a free-standing (111) film of 8 cation layers cut from monoclinic (P21/c) HfO2, with 4 × (O replaced by 2 F) on each face per 49 Å² cell
functional: r2SCAN+rVV10
remark: not checked against measurements
cation-plane spacing d(1–2), numbered from the outermost plane, mean of top and bottom: 2.890 Å
cation-plane spacing d(2–3), numbered from the outermost plane, mean of top and bottom: 2.810 Å
cation-plane spacing d(3–4), numbered from the outermost plane, mean of top and bottom: 2.810 Å
cation-plane spacing d(4–5), numbered from the outermost plane, mean of top and bottom: 2.809 Å

unsupported (001) nanosheet comprising 8 cationic layers of m-Hf0.5Zr0.5O2 (P21/c), ordering: alternating Hf/Zr planes, surface substitution: O → 2 F, substitutions per face per cell: 2, cell area: 27 Å²
functional: r2SCAN+rVV10
remark: not checked against measurements
distance between cation planes 1 and 2, counting from the side with the higher vacuum potential: 2.635 Å
distance between cation planes 2 and 3, counting from the side with the higher vacuum potential: 2.596 Å
distance between cation planes 3 and 4, counting from the side with the higher vacuum potential: 2.599 Å
distance between cation planes 4 and 5, counting from the side with the higher vacuum potential: 2.599 Å
distance between cation planes 5 and 6, counting from the side with the higher vacuum potential: 2.598 Å
distance between cation planes 6 and 7, counting from the side with the higher vacuum potential: 2.594 Å